Calculations on a N interstitial defect in cubic Al$_2$Pt [Fm$\bar{3}$m, cubic] (under 1 bar each of NH3 and H2, if no compound forms) with r2SCAN+rVV10 on rescaled r2SCAN geometries (remark: not checked against measurements; a lower, broken-up form of the interstitial isn't counted) yield a log₁₀ c$_{eq}$ (dissolved N atoms per host atom, T = 100 °C) of -22.2, a log₁₀ c$_{eq}$ (dissolved N atoms per host atom, T = 400 °C) of -11.6 and a log₁₀ c$_{eq}$ (dissolved N atoms per host atom, T = 800 °C) of -6.4.
With ωB97M-V//r2SCAN+rVV10, we obtain for the reaction [C2H3O2]* + MoO2Cl2 → Cl* + [C2H3O2]MoO2Cl at a full inhibitor layer of acetic acid (bound by AcOH + NH2* → C2H3O2* + NH3; 4.3 per nm²) on non-crystalline Si$_3$N$_4$ with 4.3 surface NH$_2$ and 4.3 surface NH per square nanometer (1.16 nm² cell) (remark: not checked against measurements; from a constrained structure, not a true saddle; its edge-sharing tetrahedra may be unusually reactive; one patch of a glass that a learned potential made; the slab has a lower form) an apparent activation energy relative to the separated reactants of 0.79 eV and an activation energy E$_a$ referenced to the adsorbed state of 1.87 eV.
Calculations on the reaction [C4H10O3P]* + MoOCl4 → Cl* + [C4H10O3P]MoOCl3* at a full inhibitor layer of butylphosphonic acid (bound by BuPO3H2 → PC4H10O3* + ½ H2; 5.4 per nm²), less one molecule per cell, on clean tungsten (110) surface (1.48 nm² cell) with optB88-vdW//r2SCAN+rVV10 (remark: not checked against measurements; from a constrained structure, not a true saddle; the reference layer relaxed to a lower form) yield an apparent activation energy relative to the separated reactants of -1.45 eV.
Calculations on an O atom (neighbours In at 2.07 Å (which has 5 O), In at 2.07 Å (4 O), In at 2.25 Å (5 O); 2.17 Å from the defect) at an O vacancy holding one H (charge 0; as H on metal; the missing O was bonded to 4 In; nearest metals In at 2.0 Å, In at 2.2 Å, In at 2.2 Å, In at 2.7 Å and Zn at 3.6 Å) in amorphous In-Zn oxide (In:Zn = 2:1) with LAK on r2SCAN geometries (remark: a learned potential made the glass; it may ionize in a larger cell; this form is never the stable one in HSE06) yield a s-like net spin within the atom's PAW radius of 0.008 electrons and a n$_p$↑ − n$_p$↓ within the atomic PAW sphere of 0.078 electrons.
With optB88-vdW on rev-vdW-DF2 geometries, we obtain for an ordered monolayer of the alkyne C6H10 (R-C≡CH → RCC* + ½ H2, R = butyl) on clean (100) facet of TiN (4.48 molecules per nm², 2 per cell) (remark: this kind of calculation missed its lab check; such changes were mostly too negative; noisy by about 0.05 eV) a ΔΦ of 0.90 eV.
With r2SCAN+rVV10, we obtain for zinc blende Al0.67Sc0.33N with Ti on 6.25% of the cation sites and compensating vacancies on 2.08% of the cation sites (stress-free, one quasi-random Al28Sc16Ti3N48 cell) a cell volume normalized per cation site of 23.59 Å3.
With LDA, we obtain for ZrO$_2$ (polar orthorhombic Pca2₁) doped with Sc on 6.25% of the cation sublattice and charge-balanced by vacancies on 1.56% of O sites ((111) film at -1% biaxial strain, one quasi-random Zr30Sc2O63 cell, single domain, axis 1 the long one and 3 along the polarization as counted from fluorite) (remark: not checked against measurements) a d33,f (clamped film, out-of-plane) of -1.87 pm/V.
Calculations on the gas-phase oxidative addition Ru(C2H5)Cp(CO) + SiH2Cl2 → Ru(SiH2Cl)(C2H5)CpCl(CO) with ωB97X-D3(BJ) (remark: the bond is only partly broken in the product) yield a partial charge on the product's ruthenium atom (Hirshfeld scheme) of 0.34 e.
Calculations on gaseous Hf(MeCp)2 (name: bis(methylcyclopentadienyl)hafnium) with ωB97M-V//ωB97X-D3(BJ) (remark: a ground state's spin is unsure) yield a Hf 5d character of the orbital vacated on vertical ionization of 73 %, a C 2p character of the orbital vacated on vertical ionization of 19 %, a fraction of the vertically ionized orbital outside the occupied free-atom shells of 5 % and a r$_{rms}$ of the orbital vacated on vertical ionisation of 1.8 Å.
With r2SCAN, we obtain for an O atom (bonded to 1 In, 1 Ga and 1 Zn; 2.71 Å from the defect) at interstitial H (charge -1; as H on metal; nearest metals Zn at 1.7 Å, In at 1.8 Å, Zn at 2.9 Å, Ga at 3.2 Å and In at 3.4 Å) in a-InGaZnO$_4$ cooled at a rate of 270 × 10¹² K/s (remark: not checked against measurements; a learned potential made the glass; usually not the lowest form at this charge; includes a lasting rearrangement of the glass; without the cell's charged background, about 0.2 eV higher per unit of positive charge; with the core hole its sign may differ) an O 1s binding energy shift without final-state effects, relative to the O average in the defect-free film of -0.23 eV and a change in the atom's initial-state O 1s binding energy on introducing the defect of -0.21 eV.
With PBEsol, we obtain for a rutile TiO$_2$ supercell (8 formula units) with 2 Y and 1 Mo substituting for Ti atoms (lowest arrangement found, stress-free, space group Imm2, the ideal rutile cell's axes a ≤ b) (remark: not checked against measurements; the cell is polar, so this may be a frozen ferroelectric's response; undoped rutile TiO2 comes out much too soft; includes local shifts around the defects) an ionic dipole moment per unit volume from formal charges of 15.6 μC/cm2.
With r2SCAN+rVV10//rev-vdW-DF2, we obtain for the reaction COH* → OH* + C* on Si/Ti-terminated Ti5Si3(0001) (remark: the same calculation in rev-vdW-DF2 missed its lab check; run without spin, with rev-vdW-DF2's change with spin added; the program warned about an electronic state) an energy barrier for the surface reaction from the adsorbed initial state of 0.50 eV.
With ωB97M-V/SMD//B3LYP-D4, we obtain for the breaking of the Ge-H bond by aqueous OH⁻ in germanium modeled as the cluster GeH(GeH$_3$)$_2$-H (3 further explicit waters, etchant at 1 mol/L, an alternative to the lowest path found, direct path with no adduct) (remark: this method missed its lab check; ωB97M-V's barriers for Ge and SiGe are far above those from measured etch rates) an overall free-energy barrier ΔG‡ (25 °C, largest climb from the reactants or any earlier minimum) of 133.7 kJ/mol.
Calculations on the reaction SiHCl3* → SiCl3* + H* on Mo/Si-terminated tetragonal MoSi2(110) with optB88-vdW//rev-vdW-DF2 (remark: not checked against measurements) yield a reaction energy with each species adsorbed separately of 0.01 eV.
With RPBE + Boltzmann transport with electron-phonon scattering, we obtain for tetragonal InCuPt$_2$ [P4/mmm, tetragonal] (remark: the same calculation in r2SCAN missed its lab check) a ρ$_a$(295 K), phonon-limited of 11.0 micro-ohm cm, a ρ$_{ph}$ along the c axis at 295 K of 6.40 micro-ohm cm, a phonon-limited electrical resistivity at 295 K from the direction-averaged conductivity of 8.88 micro-ohm cm and an electron mean free path at 295 K, ρλ/ρ$_{ph}$ of 17.9 nm.
With HSE06, we obtain for interstitial C near the interface of SiO2 on the polar faces of 4H-SiC (2.4 Å into the 4H-SiC from interface 2, the C face, (000-1), of 4H-SiC against SiO2, bonded to 2 C at charge +2, bonded to 2 C + 2 Si at charge -2) (remark: one site in one model; this method missed its lab check) an A$_{iso}$(C$\bar{1}$3) at the site of maximum spin density, q = +1 of 148.0 MHz.